Calculated properties

Q: What does r2SCAN give for Zr3TiNi8 (Immm)?
A: The average distance from Zr to its 10 nearest neighbors is 2.657 angstrom.